Computed values

* gaseous SrI, name: strontium monoiodide: ωB97X-D3(BJ) (remark: the neutral has a lower form) Hirshfeld charge of the strontium atom 0.42 e, Hirshfeld charge of the iodine atom -0.42 e, Hirshfeld spin density on Sr 0.96, Hirshfeld spin density on I 0.04
* gaseous SrMe⁻, singlet, anion of: methylstrontium: ωB97X-D3(BJ) Hirshfeld charge of the strontium atom -0.42 e, Hirshfeld fragment charge of the CH3 ligand -0.58 e